Simulation summary

With r2SCAN+rVV10 with HSE06 band edges, we obtain for Tl(0001) in contact with rutile-structured SiO2(110) an electron barrier of 3.21 eV.
With r²SCAN, we obtain for Zn3Ta on amorphous ZrO2 (remark: a learned potential made the glass) a work function of the parted electrode of 4.08 eV and a unrelaxed work of separation of 1.20 J/m².
With r2SCAN+rVV10 with HSE06 band edges, we obtain for an OsP2(010)/CuGaSe2(103) stack, coincidence cell 2 a valence offset (film less substrate) of -0.583 eV and a conduction offset (film less substrate) of -0.570 eV.
With r2SCAN+rVV10, we obtain for a CaMg2As2(0001)/GdNbO4(010) junction a work of separation of 0.745 J/m², a shortest distance across of 2.05 Å and an interface dipole of 0.223 eV.
With r2SCAN+rVV10 with HSE06 band edges, we obtain for MoS2 on Mo0.75W0.25Te2 (remark: this method failed a lab check: barrier for holes) a hole barrier from the lower sheet into the upper of 1.18 eV.
Calculations on the LaNi2(110)/trigonal GeO2(10-11) contact with r2SCAN+rVV10 with HSE06 band edges (remark: this method failed a lab check: a barrier's change between two metals on one substrate) yield an electron barrier of 0.270 eV and a hole barrier of 5.16 eV.
With r2SCAN+rVV10, we obtain for a Pt(110)/Cu3VSe4(110) junction, coincidence cell 2 (remark: this method failed a lab check: work of separation) a work of separation of 2.29 J/m².
With r²SCAN, we obtain for the lanthanum manganese silicide LaMn2Si2 [I4/mmm] a formation energy of -0.6 eV per atom.
Calculations on Mg2Ir5AlB2 [P4/mbm] with r²SCAN yield a bulk modulus of 234 GPa.
Calculations on the PtSe2(0001)/NaTlO2(10-14) contact with r2SCAN+rVV10 with HSE06 band edges (remark: this method failed a lab check: a barrier's change between two metals on one substrate) yield an electron barrier of 0.645 eV and a hole barrier of 1.18 eV.
With r2SCAN+rVV10, we obtain for a hexagonal Co(0001)/Ca5P3O12F(0001) junction (remark: this method failed a lab check: work of separation) a work of separation of 0.646 J/m².
Calculations on a NaH(100)/Y2GeO5(10-1) junction with r2SCAN+rVV10 yield a work of separation of 0.653 J/m², a shortest distance across of 2.25 Å and an interface dipole of -1.27 eV.